Computed values

HSE06 hybrid DFT gives an interstitial O atom in 4H-silicon carbide in P6_3mc, No. 186 (4H polytype, charge -1, spin 1/2, about Cs symmetry, nucleus: Si with 1 O at 1.63 Å and 3 C at 1.86 to 1.88 Å, with the most spin) (remark: this charge is never the stable one; probably depends on the cell's size; the isotropic part lacks core polarization) a Fermi-contact hyperfine coupling a for silicon-29 of -112 MHz and a ²⁹Si dipolar hyperfine coupling T (A∥ = a_iso + 2T) of -18.8 MHz.